Calculated properties

We ran PBEsol ΔSCF on r²SCAN+rVV10 geometries on an O atom (bonded to H and C, and to Ti of the surface) of intact adsorbed acetylacetone (enol) on clean C54-TiSi₂(001) (coverage 0.64 per nm²) (remark: not checked against measurements; the thin slab distorts; the surface is metastable, as it has a lower form) and found that its core-level O 1s binding-energy shift (relative to O bonded to H and C in gaseous Hacac, after adding the adsorbate-free surface's work function) is -1.59 eV.
When MoO2Cl2 adsorbed on a full inhibitor layer of ethanol (bound by EtOH + OH* → C2H5O* + H2O; 3.4 per nm²) on amorphous SiO₂ surface with an OH density of 4.1 nm⁻² (1.45 nm² cell, gas at 10 Pa) is calculated with transition-state theory on rev-vdW-DF2//r²SCAN+rVV10 (remark: not checked against measurements; one patch of a glass that a learned potential made; the slab has a lower form; with estimated vibrations), the log₁₀ of the equilibrium fractional surface coverage of the undissociated molecule at 400 °C, reactions excluded is -9.9.